Ge₄SSe₂Te in Pm, no. 6 ((001)-plane biaxial strain: +1.5%) was studied in HSE, where its calculated energy gap equals 1.25 eV.
Within revTPSS, bismuth ferrite (BiFeO₃) in R3m, no. 160 is found to have a magnetic moment of 0.00 μB/atom. When BiFeO3 (perovskite) is measured, the saturation moment per atom is 0.01 μB (in a saturating field, 5 K, weak ferromagnetism of canted antiferromagnet, epitaxial film, SQUID magnetometry).
1T-tin diselenide in P3̄m1, no. 164 ([11̄00]–[0001] shear strain: +3.6%) was studied in rev-vdW-DF2, where its E_strained − E_unstrained equals 0.944 meV atom⁻¹ and its shear stress equals 0.304 GPa.
MgCd₂O₃ in P3̄m1, no. 164 ((0001)-plane biaxial strain: +2%) was studied in GGA-PBE, where its lowest zone-centre optic mode frequency (negative when imaginary) equals 88.51 cm-1.